A neutral Sn vacancy defect in monoclinic SnCd2Br6 (C2/m) (36-atom supercell, referenced to the pure elements) was studied in optB86b-vdW (remark: doubtful: it includes the strain energy of another functional's geometry), where its formation energy equals 2.2 eV.